PET-OMat-S (machine-learned potential) gives a neutral copper antisite on the silver site (CuAg) (site 4 of 4) in Ag₈Cu (P3̄m1) (supercell size: 36 atoms, chemical potential limit: Ag-rich) a formation energy of 0.05 eV. r²SCAN gives a neutral nickel antisite on the manganese site (NiMn) (next to 4 Mn, 4 Ni and 4 Pt) in Mn₃Fe₃Pt₂Ni₄ (P2/m) (36 atoms per supercell, pure elements as reference) (remark: doubtful: it includes the strain energy of another functional's geometry) a formation energy of -0.19 eV. GGA-PBEsol predicts that a neutral native arsenic interstitial (Asᵢ) in Sr₂PdNi₃As₄ (P4̄m2) (30 atoms per supercell, pure elements as reference) has a formation energy of 1.91 eV. GGA-PBEsol gives a neutral aluminum vacancy (VAl) (site 1 of 6) in Ru₃NiAl₆ (Amm2) (30 atoms per supercell, pure elements as reference) a formation energy of 3.47 eV. rVV10 gives a neutral Al vacancy (site 3 of 3) in GaAl3As2Sb2 (R3m) (32-atom cell, from the pure elements) (remark: doubtful: it includes the strain energy of another functional's geometry) a formation energy of 1.70 eV. r²SCAN predicts that a neutral native oxygen interstitial (Oᵢ) in LiVO₂ (I4₁/amd) (32 atoms per supercell, pure elements as reference) (remark: doubtful: two programs disagree under PBEsol) has a formation energy of 1.46 eV. SG4 gives a neutral Ti interstitial in Ti6Co5 (Cmmm) (33-atom cell, Ti-rich) (remark: doubtful: it includes the strain energy of another functional's geometry) a formation energy of -0.17 eV. GGA-PBEsol gives a neutral Th vacancy in RaThN2 (P63/mmc) (32-atom cell, from the pure elements) a formation energy of 9.75 eV. r²SCAN+SOC predicts that a neutral selenium vacancy (VSe) (site 2 of 2) in Y₆SiAs₂Se₃ (C2/m) (36 atoms per supercell, pure elements as reference) (remark: doubtful: it includes the strain energy of another functional's geometry) has a formation energy of 4.74 eV. LDA predicts that a neutral barium vacancy (VBa) in BaSr₂S₃ (P3̄m1) (24 atoms per supercell, pure elements as reference) (remark: doubtful: it includes the strain energy of another functional's geometry) has a formation energy of 7.57 eV. r²SCAN gives a neutral carbon vacancy (VC) in Sc₄CSe₃ (Cmmm) (32 atoms per supercell, pure elements as reference) a formation energy of 2.26 eV. GGA-PBEsol gives a neutral germanium vacancy (VGe) (site 3 of 3) in Pd₂Ni₁₂Ge₇ (P6̄) (42 atoms per supercell, pure elements as reference) a formation energy of 2.71 eV. r²SCAN gives a neutral In vacancy (site 1 of 2) in Pd12AuIn3 (P4/mmm) (32-atom cell, from the pure elements) a formation energy of 3.41 eV. GGA-PBEsol predicts that a neutral barium vacancy (VBa) (site 2 of 2) in Ba₃PbSn₂O₉ (P3̄m1) (30 atoms per supercell, pure elements as reference) has a formation energy of 9.35 eV. GGA-PBEsol gives a neutral oxygen vacancy (VO) (site 1 of 4) in Ba₂Ta₅O₉ (P4/mmm) (32 atoms per supercell, pure elements as reference) a formation energy of 6.16 eV. GGA-PBEsol predicts that a neutral astatine antisite on the zinc site (AtZn) in ZnAt₂ (I4̄2d) (supercell size: 30 atoms, chemical potential limit: Zn-rich) has a formation energy of 3.55 eV. r²SCAN gives a neutral C interstitial in La4IrPdTe2 (P2/m) (32-atom cell, from the pure elements) a formation energy of 1.42 eV. MACE-MPA-0 (machine-learned potential) predicts that a neutral native tantalum interstitial (Taᵢ) in TaNb₄VC₃ (P3m1) (36 atoms per supercell, pure elements as reference) (remark: doubtful: a label or description may not fit the structure that was computed) has a formation energy of 7.19 eV. PET-OMat-S (machine-learned potential) gives a neutral scandium vacancy (VSc) (site 1 of 4) in Y₃Sc₄AlN₈ (P2) (32 atoms per supercell, pure elements as reference) a formation energy of 8.71 eV. PET-OMat-S (machine-learned potential) gives a neutral germanium antisite on the carbon site (GeC) in Lu₅Ge₃C (P6₃/mcm) (36 atoms per supercell, pure elements as reference) a formation energy of 0.29 eV. BEEF-vdW predicts that a neutral Ga vacancy (site 1 of 6) in Ga6P3As2Sb (Pm) (24-atom cell, from the pure elements) (remark: doubtful: it includes the strain energy of another functional's geometry) has a formation energy of 3.16 eV. PET-OMAD-S (machine-learned potential) predicts that a neutral P vacancy (site 4 of 4) in Ga2AlP2As (P1) (24-atom cell, from the pure elements) has a formation energy of 3.05 eV. GGA-PBEsol gives a neutral rhodium antisite on the iridium site (RhIr) in Ir₂RhPt (P4/mmm) (32 atoms per supercell, pure elements as reference) a formation energy of -0.19 eV. HSE06 predicts that a neutral arsenic vacancy (VAs) (site 4 of 6) in In₆GaNAs₆ (P1) (42 atoms per supercell, pure elements as reference) (remark: doubtful: it includes the strain energy of another functional's geometry) has a formation energy of 2.50 eV. GGA-PBEsol predicts that a neutral scandium antisite on the zinc site (ScZn) in ScZnCrO₄ (Imma) (28 atoms per supercell, pure elements as reference) has a formation energy of -2.98 eV. HSE06 predicts that a neutral Sc vacancy (8-fold site) in Sc4IrPt2Zn (R-3m) (32-atom cell, from the pure elements) (remark: doubtful: it includes the strain energy of another functional's geometry) has a formation energy of 1.61 eV. r²SCAN+D3(BJ) predicts that a neutral rubidium vacancy (VRb) (10-fold site) in Rb₅AuO₂Po (P4/mmm) (36 atoms per supercell, pure elements as reference) has a formation energy of 2.44 eV. r²SCAN predicts that a neutral native gold interstitial (Auᵢ) in AuAg₁₂In₂Sn (P4mm) (32 atoms per supercell, pure elements as reference) has a formation energy of 2.26 eV. r²SCAN gives a neutral palladium vacancy (VPd) (7-fold site) in Ca₃Pd₇Ag₂ (C2/m) (36 atoms per supercell, pure elements as reference) a formation energy of 1.49 eV. GGA-PBEsol predicts that a neutral niobium antisite on the scandium site (NbSc) in ScNbPd₆ (P4/mmm) (32 atoms per supercell, pure elements as reference) has a formation energy of 2.81 eV. GGA-PBEsol gives a neutral hafnium antisite on the rhodium site (HfRh) in Hf₂Rh (Fd3̄m) (supercell size: 24 atoms, chemical potential limit: Rh-rich) a formation energy of 2.73 eV. r²SCAN+rVV10 predicts that a neutral nickel vacancy (VNi) in CoNiGe₄ (Fmmm) (24 atoms per supercell, pure elements as reference) has a formation energy of 0.86 eV.